DFT results

With r²SCAN+rVV10, we obtain for LiBeBr3 (space group C222_1, orthorhombic) a net magnetic moment μ of 0.00 μ_B/atom.

Calculations on TiCuAl2 (space group P4/mmm) with r2SCAN yield a ΔEf of -0.41 eV/atom.